{"compound": "Si(111), with one Cl on each top Si atom, after adsorbing 3.5 Cl per nm²", "system": "removal of one surface atom as SiCl4(g), 1.15 nm² cell", "method": "rev-vdW-DF2//r²SCAN+rVV10", "remark": "not checked against measurements; a rebuilt layer, which a real surface needn't reach; an upper bound", "removal energy (at the easiest site found, with any ligands taken from the surface) [eV]": 1.22}
{"compound": "Si0.5Ge0.5(100)-(2×1), one H per dimer atom, with 3.3 H per nm² then replaced by Cl", "system": "removal of one surface atom as SiCl(g), cell area 1.23 nm²", "method": "rev-vdW-DF2//r²SCAN+rVV10", "remark": "not checked against measurements; an upper bound; one random arrangement of the alloy", "removal energy (at the easiest site found, with any ligands taken from the surface) [eV]": 5.14}